Computed values

Ga$_{3}$InAl$_{2}$As$_{4}$N$_{2}$ (Cm) by DFT-PBE → effective mass of electrons 0.08 mₑ
Mo$_{2}$SSe$_{3}$ (Cm), free-standing 2D crystal, layer number N = 1 by PBE+D3(BJ) → effective mass of electrons 0.62 mₑ